| compound | symmetry | system | theory | remark | result |
|---|---|---|---|---|---|
| KCu$_3$Cl$_6$ | C2/m | - | r²SCAN | - | Curie–Weiss temperature -62 K |
| La2(CN2)NCl | Cmmm | at 600 K | r²SCAN | - | median lifetime of heat-carrying phonons along the direction of highest thermal conductivity 2.6 ps |
| Rb$_3$Ge$_2$H$_4$ | C2/c | - | r²SCAN+rVV10 | - | first-neighbor distance r(Ge–H) 1.61 Å; first-neighbor distance r(Rb–H) 2.78 Å |
| La$_2$Pd$_2$Au | P4/mbm | - | r²SCAN | - | main component V$_{zz}$ of the EFG tensor at Au 19.8 ×10²¹ V/m²; EFG asymmetry parameter η at the Au site 0.00; Au quadrupolar coupling constant C$_Q$ (absolute value) 261 MHz; highest-frequency Au NQR line 131 MHz |
| Tb$_3$Cu$_3$Sb$_4$ | I$\bar{4}$3d | gadolinium dopant on a terbium site, in the growth that favours it most | r²SCAN with HSE06 band edges | - | formation energy at the VBM for charge state 0 -0.01 eV |
| SrY2Au2 | P4/mbm | - | r²SCAN | - | main component V$_{zz}$ of the EFG tensor at Au -21.3 ×10²¹ V/m²; EFG asymmetry parameter η at the Au site 0.35; Au quadrupolar coupling constant C$_Q$ (absolute value) 282 MHz; highest-frequency Au NQR line 144 MHz |
| Ba$_3$CdTa$_2$O$_9$ | P$\bar{3}$m1 | barium-on-cadmium antisite, in the growth that favours it most | r²SCAN with HSE06 band edges | - | defect formation energy E^f for a mid-gap Fermi level 1.51 eV |
| AgHg2O2(NO3) | Pnma | - | r²SCAN+rVV10 | - | main component V$_{zz}$ of the EFG tensor at N -0.74 ×10²¹ V/m²; EFG asymmetry parameter η at the N site 0.29; N quadrupolar coupling constant C$_Q$ (absolute value) 0.366 MHz; highest-frequency N NQR line 0.301 MHz |
| Ca2Pt3Sn | R-3m | - | r²SCAN | - | main component V$_{zz}$ of the EFG tensor at Pt -18.0 ×10²¹ V/m²; EFG asymmetry parameter η at the Pt site 0.50 |
| TaNi4Pt | F-43m | - | r²SCAN | - | Curie temperature 53 K; magnetic transition temperature from mean-field theory (MFT) 99 K; Curie–Weiss temperature 99 K; magnon bandwidth 329 meV |
| HgZr$_2$Br$_4$ | C2/m | - | r²SCAN+rVV10 | - | main component V$_{zz}$ of the EFG tensor at Hg -6.55 ×10²¹ V/m²; EFG asymmetry parameter η at the Hg site 0.72; Hg quadrupolar coupling constant C$_Q$ (absolute value) 61.3 MHz; highest-frequency Hg NQR line 33.2 MHz |
| Au | I4/mmm | - | r²SCAN | - | main component V$_{zz}$ of the EFG tensor at Au -4.67 ×10²¹ V/m²; EFG asymmetry parameter η at the Au site 0.00; Au quadrupolar coupling constant C$_Q$ (absolute value) 61.7 MHz; highest-frequency Au NQR line 30.9 MHz |
| Mn$_4$Co$_8$GaSi$_3$ | R$\bar{3}$m | - | r²SCAN + SOC | - | anisotropy constant K -0.0031 MJ/m³; E$_{MAE}$ -0.0003 meV per magnetic atom |
| BiIrSe | P213 | - | r²SCAN | - | main component V$_{zz}$ of the EFG tensor at Ir -4.64 ×10²¹ V/m²; EFG asymmetry parameter η at the Ir site 0.00 |
| TlMn$_4$O$_8$ | C2/m | - | HSE06 | - | maximum magnitude of the atomic-sphere moment μ(Mn) 3.47 μ_B |
| HoBiBr$_6$ | C2 | - | HSE06 | 4f levels left out | theoretical band gap with SOC 3.24 eV; theoretical E$_g$^dir (with SOC) 3.31 eV |